First-principles data

ScSnO<sub>2</sub> (R-3m, No. 166), recoil-free γ-ray resonance absorption by tin-119
functional: DFT (r2SCAN)
isomer shift against CaSnO3 or SnO2 (Sn): 2.80 mm/s
quadrupole splitting (Sn): -1.14 mm/s
field gradient Vzz (Sn): 13.7 ×10²¹ V/m²
field gradient's asymmetry (Sn): 0.00